1. ZnO (P63mc) with Sn on 1.39% of the Zn sites (5.9×10²⁰ cm⁻³), periodic array of neutral dopants, at the undoped r2SCAN lattice, no spin-orbit coupling: r2SCAN (remark: not checked against measurements; its carriers just fill a band of the ordered array, and might be free in a random alloy) energy shift on doping of the lowest component of the split conduction band minimum -0.248 eV, unfolding weight of the lowest-energy CBM sublevel 85 %, doping-induced shift of the second-lowest level of the split conduction band edge 0.935 eV, CB-edge spectral weight in the 2nd-lowest split level 14 %
2. model SiOCH: methylated a-SiO$_2$, 2.8 Si-CH$_3$ nm⁻², 1.4 OH nm⁻², reaction Ru(tmm)(CO)3 → Ru(tmm)(CO)2* + CO (Ru(tmm)(CO)3 = tricarbonyl(trimethylenemethane)ruthenium) at a full inhibitor layer of 1,3-dimethylimidazol-2-ylidene (bound by IMe + H* → C5H9N2*; 0.7 per nm²), A = 1.45 nm², P = 10 Pa: transition-state theory on rev-vdW-DF2//r2SCAN+rVV10 (remark: not checked against measurements; an unconfirmed saddle; one patch of a glass that a learned potential made; the slab may have a lower form; with estimated vibrations) log10 of the site-normalized net reaction rate in s⁻¹ at 150 °C, with competing channels neglected -15.3, log10 of the site-normalized net reaction rate in s⁻¹ at 250 °C, with competing channels neglected -12.5, log10 of the site-normalized net reaction rate in s⁻¹ at 350 °C, with competing channels neglected -10.5
3. atomic H adsorbed on Ru(0001) precovered with 2.5 chd per nm², 1.59 nm² cell, chd: 1,3-cyclohexadiene: optB88-vdW//rev-vdW-DF2 (remark: the same calculation in rev-vdW-DF2 missed its lab check on clean surfaces; the clean surface's cell may differ in width) change in adsorption energy relative to the clean surface (positive = weaker binding) 0.11 eV
4. gaseous WMe6, name: hexamethyltungsten: ωB97M-V//ωB97X-D3(BJ) energy of the rearranged cation relative to the cation at the neutral geometry -2.87 eV, anion relaxation energy (E$_{relaxed}$ − E$_{neutral}$ geometry) -0.41 eV
5. fluorinated In$_2$O$_3$(111) surface of the bixbyite phase at a F coverage of 3.4 nm⁻², reaction In* + 3 F* + 3 HBr(g) → In vacancy + InBr3(g) + 3 HF(g) at a top In atom (originally bonded to 3 O and 3 F), 1.78 nm² supercell: RPBE//r2SCAN+rVV10 (remark: r2SCAN+rVV10 missed its lab check on which materials etch) total reaction energy per atom removed 1.56 eV
6. a Si dangling bond (backed by two Si and one O) near the interface of SiO2 on Si0.75Ge0.25(001) strained to Si, 0.7 Å into the Si0.75Ge0.25 from interface 2, total charge 0, reaction: Si-H + HF → Si-F + H2: r2SCAN (remark: one path at one site in one model; an end point may not be fully relaxed; the products have a lower arrangement; only H's modes are counted; not checked against measurements) zero-point vibrational energy (ZPVE) correction to the forward barrier height, with H -0.117 eV, ZPE(TS) − ZPE(initial state), D isotope -0.083 eV, ZPE(transition state) − ZPE(final state) for hydrogen -0.039 eV, zero-point energy correction to the reverse barrier for deuterium -0.028 eV, zero-point energy of the products minus that of the reactants, with hydrogen -0.078 eV, ZPE correction to the reaction energy (D) -0.055 eV
7. orthorhombic calcium germanide CaGe (space group Cmcm), r2SCAN cell and atomic positions, with b > a > c: r2SCAN with spin–orbit coupling v$_F$ (Fermi-surface average) 5.37 ×10⁵ m/s
8. non-crystalline In–Ga–Zn oxide with [In]:[Ga]:[Zn] = 2:1:3, O atom (bonded to 3 In and 1 Zn; 2.89 Å from the defect) at an O vacancy (charge +2; the missing O was bonded to 1 In, 1 Ga and 2 Zn; nearest metals Zn at 1.8 Å, In at 2.1 Å, Zn at 2.5 Å, Ga at 2.7 Å and Zn at 3.1 Å): HSE06 on r2SCAN geometries (remark: such values missed their lab check; a learned potential made the glass; includes a lasting rearrangement of the glass) ¹⁷O quadrupole coupling constant (C_Q) -2.35 MHz
9. gas-phase reaction SbH2(vinyl) → SbH3 + C2H2: CCSD(T)//PBE0-D3(BJ) (remark: not checked against measurements) ΔH‡ (298 K), one step 297.6 kJ mol⁻¹
10. H atom transfer from adsorbed CH$_3$CH$_2$CH$_2$CH$_3$ to the Si-terminated CoSi$_2$(111) surface, leaving CH$_3$CH$_2$CH$_2$CH$_2$*: r2SCAN+rVV10//rev-vdW-DF2 (remark: not checked against measurements) surface reaction energy ΔE, each adsorbate in its own cell -0.28 eV
11. ionizing collision of an electron with a free SnH(OH)3 molecule producing Sn(OH)3 + H⁺ + 2e: PBE0-D3(BJ)//ωB97X-D3(BJ) (remark: not checked against measurements) 0 K thermochemical threshold energy 16.53 eV
12. the reaction CO* → C* + O* on Mo(110): RPBE//rev-vdW-DF2 activation barrier relative to the adsorbed reactant 1.03 eV, E$_{TS}$ − E(gas-phase reactant) -0.42 eV
13. 180° domain wall on the (11$\bar{2}$0) plane in wurtzite Zn$_{0.917}$Cd$_{0.083}$O, a-plane (armchair) inversion domain boundary, one random occupation of 240 lattice sites: r2SCAN+rVV10 a-axis lattice constant of the single-domain state 3.255 angstrom, monodomain lattice parameter c 5.238 angstrom
14. monoclinic InGaZnO$_4$ (IGZO) (space group P2/m), Pt substitutional on Ga (Pt$_\text{Ga}$), ordered cation arrangement, net magnetization 1 μB (q = 0), 0 μB (q = -1): HSE06 + one-dimensional multiphonon theory (remark: such values missed their lab check badly, and real capture can be far faster) direct NMP electron capture cross section, 300 K, charge state 0 1.1e-15 cm², direct NMP electron capture cross section, 150 K, charge state 0 4.4e-16 cm², direct NMP electron capture cross section, 450 K, charge state 0 1.6e-15 cm², electron trapping coefficient at room temperature via direct multiphonon emission, trap charge state 0 prior to capture 2.5e-08 cm³/s, E$_σ$ for electron capture near 300 K, initial charge state q = 0 0.03 eV
15. HfCl$_4$ adsorbed on a β-Si$_3$N$_4$(10$\bar{1}$0) surface terminated with 4.5 NH$_2$ nm⁻² and 4.5 NH nm⁻², molecularly adsorbed at 0.76 per nm²: CCSD(T)-corrected RPA+rSE//r2SCAN+rVV10 (remark: not checked against measurements) adsorption energy, defined as E(adsorbate/surface) − E(surface) − E(free adsorbate) -2.15 eV
16. diamond cubic silicon (space group Fd$\bar{3}$m), C-H pair (C$_\text{i}$–H$_\text{i}$), charge -1, C1 symmetry, local vibrational mode: the 2nd highest of 6, a bend or wag of H across its bond to C: PBEsol at r2SCAN's lattice harmonic vibrational frequency (64-site supercell, single k-point) 1013 cm^-1
17. aqueous-phase Si–N bond cleavage by H2O, aided by F⁻, in the SiN_x model cluster Si(OH)$_3$-NHSiH$_3$, adduct-free direct pathway, 1 M etchant, 3 added explicit waters: ωB97M-V/C-PCM//B3LYP-D4 (remark: this method missed its lab check; the change with temperature is unreliable; ωB97M-V's Si-N barriers are far below those from measured etch rates) log10 of the Eyring rate constant per bond (s⁻¹) at 80 °C and 1 M etchant 0.0
18. amorphous Ta2O5 with 4.7 OH per nm², reaction O-H* + HfCp2Cl2 → O-Hf(C5H5)Cl2* + CpH (HfCp2Cl2 = dichlorobis(cyclopentadienyl)hafnium), 1.27 nm² cell: r2SCAN+rVV10 (remark: not checked against measurements; one patch of a glass that a learned potential made; the slab has a lower form) final-state energy with products adsorbed, relative to reactants at infinite separation -1.33 eV, reaction energy from the separated reactants to the separated products -0.75 eV, desorption energy E$_{des}$ of the gas-phase product 0.58 eV
19. BaZrO$_3$ with the perovskite structure, pseudomorphic (001) layer, equibiaxial strain -2%, crystal symmetry I4/mcm: DD-PBE0 on r2SCAN+rVV10 geometries (remark: not checked against measurements) calculated E$_{gap}$ 5.15 eV
20. Cl atom transfer from adsorbed Al(CH$_3$)$_2$Cl to the Al-terminated RuAl(100) surface, leaving Al(CH$_3$)$_2$*: harmonic transition-state theory on r2SCAN+rVV10//rev-vdW-DF2 (remark: the same calculation in rev-vdW-DF2 missed its lab check on barriers) log10(k$_1$/s⁻¹), forward step, T = 200 °C 6.0, log10(k$_1$/s⁻¹), forward step, T = 300 °C 7.2, log10(k$_1$/s⁻¹), forward step, T = 400 °C 8.1, log10 of the reverse rate constant in s⁻¹ at 300 °C, per site at unit coverages 11.9, log₁₀ of the surface reaction probability per collision from the gas phase at 300 °C 0.0
21. cubic MgO (magnesia) (space group Fm$\bar{3}$m), As interstitial (As$_\text{i}$), N$_{defect}$ = 1e20 cm^-3, charge state +3, free-carrier scattering omitted: HSE06 (partly with r2SCAN force constants) + T-matrix and Boltzmann transport (remark: the same calculation in r2SCAN missed its lab check on dopants that give free carriers; the defect's scattering is probably a little low) mean phonon-defect scattering rate at 2 THz (force-constant perturbation only) 35 ns⁻¹, mean phonon-defect scattering rate at 3 THz (force-constant perturbation only) 210 ns⁻¹, mean phonon-defect scattering rate at 4 THz (force-constant perturbation only) 330 ns⁻¹, mean phonon-defect scattering rate at 6 THz (force-constant perturbation only) 360 ns⁻¹, mean phonon-defect scattering rate at 8 THz (force-constant perturbation only) 300 ns⁻¹, mean phonon-defect scattering rate at 12 THz (force-constant perturbation only) 370 ns⁻¹
22. gas-phase reaction Zn(NMe2)(OH) → Zn(OH) + NMe2: a collision-limit estimate on r2SCAN-D4//PBE0-D3(BJ) (remark: not checked against measurements) upper-limit estimate of log10(k$_∞$ / s⁻¹) at T = 200 °C -10.0, upper-limit estimate of log10(k$_∞$ / s⁻¹) at T = 300 °C -5.0, upper-limit estimate of log10(k$_∞$ / s⁻¹) at T = 400 °C -1.6
23. cyclo[CH(SiCl)CHCHCHCH]* -> (Cp)* + SiCl* on Si-terminated TaSi$_2$(10$\bar{1}$2): harmonic transition-state theory on optB88-vdW//rev-vdW-DF2 (remark: the same calculation in rev-vdW-DF2 missed its lab check on barriers) log10(k$_1$/s⁻¹), forward step, T = 200 °C 6.8, log10(k$_1$/s⁻¹), forward step, T = 300 °C 8.1, log10(k$_1$/s⁻¹), forward step, T = 400 °C 9.0, log10 of the reverse rate constant in s⁻¹ at 300 °C, per site at unit coverages 6.4
24. O vacancy near the interface of SiO$_2$ on the polar faces of 4H-SiC, 0.4 Å into the amorphous SiO2 from interface 2, the C face, (000-1), of 4H-SiC against SiO2, total charge +1, reaction: among the atoms of Si-H-C, a step that breaks C-H and forms C-Si and O-H: r2SCAN (remark: one path at one site in one model; a more direct path may be much lower; more than one step, with one saddle converged; the products have a lower arrangement; not checked against measurements) reverse energy barrier 0.29 eV